DFT results

1. InGaAlSb3 (space group Imm2): PET-OMat-S (machine-learned potential) mean atomic volume 32 Å^3/atom
2. W(110) surface, 11.2 Å thick: revPBE (remark: doubtful: it includes the strain energy of another functional's geometry) E_surf 3.1 J/m²; vs experiment: W (Im-3m): mean surface energy 2.8 J/m² (solid-vapor surface)
3. CoNi2Si6(001) surface (space group Immm, orthorhombic), 5.7 Å thick: PBEsol average DOS within approximately ±0.2 eV of the Fermi level 0.543 states/eV per atom
4. TiNbN2(11-20) surface (space group P3m1, trigonal), 4.8 Å thick: PBE (remark: doubtful) average DOS within approximately ±0.2 eV of the Fermi level 0.281 states/eV per atom
5. Zr4H7O (space group P-43m): PBE (remark: doubtful) average DOS within approximately ±0.4 eV of the Fermi level 0.295 states/eV per atom
6. Ag, (0001) thin film, approx. thickness 10 Å, In instead of the outermost Ag: PBEsol (remark: doubtful) work function 3.9 eV
7. YAlO3 (space group R-3c, rhombohedral): PBEsol formation energy per atom -3.4 eV/atom; vs experiment: YAlO3 (perovskite, Pnma): formation enthalpy -1813.4 kJ/mol (298 K)
8. Y3ScO6 (space group R3), Hf substituting for Y (site 2 of 3), 1 in 9: PBEsol lattice parameter along the a axis 5.617 angstrom, lattice parameter c 14.57 angstrom, average bond length at the dopant site (6 nearest neighbors) 2.115 angstrom, volume change per atom -1.463 %
9. AgCd (space group Pm-3m), (110) surface, 4.7 Å film: SevenNet-0 (machine-learned potential) E_surf 0.5 J/m²
10. Mn3PdTe4 (space group C2/m, monoclinic), Li incorporated on the Mn sublattice (next to 2 Mn and 6 Te), site fraction 1/12: PBE substitution energy -1.4 eV
11. Cd2Zn2S3Te (space group P3m1, trigonal): PET-OMAD-S+D3(BJ) (machine-learned potential) K0 62 GPa
12. SiC (space group Cm): LAK average DOS within approximately ±0.4 eV of the Fermi level 0.103 states/eV per atom